First-principles data

amorphous SiO2 with 4.1 OH per nm², bis(tert-butylimido)bis(dimethylamido)molybdenum adsorbed on a full inhibitor layer of butylphosphonic acid (bound by BuPO3H2 + OH* → PC4H10O3* + H2O; 3.4 per nm²), less one molecule per cell,, 1.45 nm² cell by transition-state theory on optB88-vdW//r2SCAN+rVV10 (remark: not checked against measurements; one patch of a glass that a learned potential made; the slab has a lower form; with estimated vibrations) => activation energy of non-dissociative desorption at 250 °C (Arrhenius) 1.47 eV, base-10 logarithm of the rate constant for desorption of the intact molecule in s⁻¹ at 150 °C 2.2, base-10 logarithm of the rate constant for desorption of the intact molecule in s⁻¹ at 250 °C 5.6, base-10 logarithm of the rate constant for desorption of the intact molecule in s⁻¹ at 350 °C 7.8